With r2SCAN, we obtain for the (10-2) surface of BaCuSi2P3 [P21/m] (ending in BaCu over Si2P, from the bulk band edges) an ionisation energy of 3.9 eV.
Calculations on a (10-11) slab of BaMg2Bi2 [P-3m1] (Mg-terminated, with Bi beneath, from the bulk band edges) with r²SCAN+rVV10 yield an ionisation energy of 3.8 eV.
With HSE06, we obtain for a (010) slab of LiMgAsO4 [Pnma] (terminated by a half-occupied layer of Li, with O beneath, from the bulk band edges) an ionisation energy of 8.2 eV.
With r²SCAN+rVV10, we obtain for a (10-1) slab of InPSe2S2 [C2] (terminated by a half-occupied layer of Se, with S beneath, from the bulk band edges) an ionisation energy of 6.3 eV.